[HSE06 ΔSCF on r2SCAN+rVV10 geometries] bare anatase TiO2(101), O atom (bonded to H and C, and to Ti of the surface; donating an H bond to O) of intact adsorbed acetylacetone (enol), coverage 0.86 per nm²: core-level O 1s binding energy (from the vacuum level of the adsorbate-free surface, calibrated to one measured line) = 539.33 eV, core-level O 1s binding-energy shift (relative to the substrate's own line) = 3.68 eV
[PBEsol ΔSCF on r2SCAN geometries] amorphous HfO2 between TaN(001) electrodes with 4.8 more O per nm², O atom (bonded to 1 Hf at 1.98 Å and 3 Ta at 2.06 to 2.49 Å; 1.1 Å from the defect's centre; 1.2 Å outside the electrode's outer plane) at an N vacancy (0.3 Å outside the electrode's outer plane) in a stack (remark: atoms' shifts narrowly missed their lab check; one small model of the interface; the stack has a lower, rebuilt form; includes a wider rearrangement of the stack; atoms move off their sites; the oxide's binding energies are probably too high): core-level O 1s binding energy (from the Fermi level, calibrated to one measured line) = 531.48 eV
[r2SCAN ΔSCF on r2SCAN+rVV10 geometries] hydroxylated rutile SnO₂(110) with terminal OH groups at 4.7 per nm² and bridging OH groups at 4.7 per nm², O atom (in C2H5O; bonded to C, and to Sn of the surface; accepting 2 H bonds from O) of the adsorbed product of the step OH* + EtOH → OEt* + H2O, coverage 0.78 × 10¹⁴ cm⁻² (remark: its lab check passed, but had no case like this; the product may have lower forms): core-level O 1s binding energy (from the vacuum level of the adsorbate-free surface, calibrated to one measured line) = 536.20 eV, core-level O 1s binding-energy shift (relative to the substrate's own line) = 0.20 eV, initial-state part of the O 1s shift (relative to the substrate's own line) = -0.48 eV, final-state (screening) part of the O 1s shift (relative to the substrate's own line) = 0.68 eV
[HSE06 ΔSCF on r2SCAN+rVV10 geometries] bare m-ZrO₂(1̄11) surface, surface O atom (bonded to 2 Zr, and to Sn of the adsorbate; 0.1 Å above the adsorbate-free surface's top heavy atom) beside intact adsorbed Sn(NMe2)4, coverage 0.75 × 10¹⁴ cm⁻² (remark: its lab check passed, but had no case like this): core-level O 1s binding energy (from the vacuum level of the adsorbate-free surface, calibrated to one measured line) = 534.46 eV, core-level O 1s binding-energy shift (relative to the substrate's own line) = -0.72 eV
[r2SCAN ΔSCF on r2SCAN+rVV10 geometries] monoclinic HfO₂(001) after amination, with bridge-bonded NH₂ at 3.8 nm⁻² and bridge-bonded OH at 3.8 nm⁻², surface O atom (bonded to H and 2 Hf; donating an H bond to F; 0.4 Å below the adsorbate-free surface's top heavy atom) beside reacted MoF6 (split into F5Mo (on O) and F (on Hf)), coverage 0.95 × 10¹⁴ cm⁻² (remark: its lab check passed, but had no case like this; the surface is metastable, as it has a lower form; other products may be lower): core-level O 1s binding energy (from the vacuum level of the adsorbate-free surface, calibrated to one measured line) = 536.18 eV, core-level O 1s binding-energy shift (relative to the substrate's own line) = 1.47 eV, initial-state part of the O 1s shift (relative to the substrate's own line) = 0.55 eV, final-state (screening) part of the O 1s shift (relative to the substrate's own line) = 0.92 eV
[r2SCAN ΔSCF on r2SCAN+rVV10 geometries] H-terminated Si(100)-(2×1) (one H per dimer atom), O atom (in Cl2OV; bonded to V) of the adsorbed product of the step Si-H* + VOCl3 → Si-VOCl2* + HCl, coverage 0.85 × 10¹⁴ cm⁻² (remark: its lab check passed, but had no case like this; the product may have lower forms; less sure, as electrons probably drifted into a level that the hole pulls down): core-level O 1s binding energy (from the vacuum level of the adsorbate-free surface, calibrated to one measured line) = 535.32 eV
[r2SCAN ΔSCF on r2SCAN+rVV10 geometries] amorphous Ta2O5 with 4.7 OH per nm², surface O atom (bonded to Ta, and to Zr of the adsorbate; 0.4 Å below the adsorbate-free surface's top heavy atom) beside the adsorbed product of the step O-H* + ZrCp(NMe2)3 → O-Zr(C5H5)(NMe2)2* + HNMe2, coverage 0.79 per nm² (remark: its lab check passed, but had no case like this; one small patch, and a learned potential made the glass; the surface is metastable, as it has a lower form; the product may have lower forms): core-level O 1s binding energy (from the vacuum level of the adsorbate-free surface, calibrated to one measured line) = 535.53 eV, core-level O 1s binding-energy shift (relative to the substrate's own line) = 0.30 eV, initial-state part of the O 1s shift (relative to the substrate's own line) = 0.24 eV, final-state (screening) part of the O 1s shift (relative to the substrate's own line) = 0.06 eV
[r2SCAN ΔSCF on r2SCAN+rVV10 geometries] (101)-oriented α-cristobalite SiO₂ with 4.9 × 10¹⁴ surface OCH₃ groups/cm², surface O atom (bonded to Si, and to In of the adsorbate; 1.2 Å below the adsorbate-free surface's top heavy atom) beside reacted InMe3 (split into C2H6In (on O) and C2H6 (with CH3 from the slab, with no bond to the surface)), coverage 0.61 × 10¹⁴ cm⁻² (remark: its lab check passed, but had no case like this; other products may be lower): core-level O 1s binding energy (from the vacuum level of the adsorbate-free surface, calibrated to one measured line) = 535.01 eV, core-level O 1s binding-energy shift (relative to the substrate's own line) = -1.84 eV, initial-state part of the O 1s shift (relative to the substrate's own line) = -1.22 eV, final-state (screening) part of the O 1s shift (relative to the substrate's own line) = -0.62 eV
[r2SCAN ΔSCF on r2SCAN+rVV10 geometries] AlN(101̄0) with one OH adsorbed at each top-layer Al site and one H at each top-layer N site, surface O atom (bonded to H and Al, and to Hf of the adsorbate; donating an H bond to O; 0.1 Å above the adsorbate-free surface's top heavy atom) beside intact adsorbed Hf(NMe2)4, coverage 1.08 × 10¹⁴ cm⁻² (remark: its lab check passed, but had no case like this; the surface is metastable, as it has a lower form; at best metastable, as a reacted form is lower): core-level O 1s binding energy (from the vacuum level of the adsorbate-free surface, calibrated to one measured line) = 536.33 eV
[HSE06 ΔSCF on r2SCAN+rVV10 geometries] Y₂O₃(111) (bixbyite, hydroxylated, bridging OH: 3.1 nm⁻²), O atom (in C2F3O2; bonded to C, and to 2 Y of the surface) of the adsorbed product of the step OH* + CF3COOH → O2CCF3* + H2O, coverage 0.52 × 10¹⁴ cm⁻² (remark: its lab check passed, but had no case like this; the product may have lower forms): core-level O 1s binding energy (from the vacuum level of the adsorbate-free surface, calibrated to one measured line) = 536.64 eV, core-level O 1s binding-energy shift (relative to the substrate's own line) = 3.83 eV
[r2SCAN ΔSCF on r2SCAN+rVV10 geometries] hydroxylated wz-ZnO(0001) (5.6 μ-OH nm⁻²), surface O atom (bonded to H and Zn, and to Zn of the adsorbate; donating an H bond to O; 0.7 Å above the adsorbate-free surface's top heavy atom) beside the adsorbed product of the step O-ZnMe* + H2O → O-Zn(OH)* + CH4 (earlier: ZnMe2 binds at O-H and loses Me as CH4), coverage 0.92 × 10¹⁴ cm⁻² (remark: its lab check passed, but had no case like this; the slab has an unscreened polarization field; the slab's own field lowers the top's lines by roughly 0.2 eV against the substrate's; the product may have lower forms): core-level O 1s binding energy (from the vacuum level of the adsorbate-free surface, calibrated to one measured line) = 534.58 eV, core-level O 1s binding-energy shift (relative to the substrate's own line) = 1.30 eV, initial-state part of the O 1s shift (relative to the substrate's own line) = 0.21 eV
[r2SCAN ΔSCF on r2SCAN+rVV10 geometries] Ge(100)-p(2×2) (clean, buckled dimers), O atom (bonded to C and Al, and to Ge of the surface) of intact adsorbed AlMe2(OiPr), coverage 0.78 × 10¹⁴ cm⁻² (remark: its lab check passed, but had no case like this): core-level O 1s binding energy (from the vacuum level of the adsorbate-free surface, calibrated to one measured line) = 536.69 eV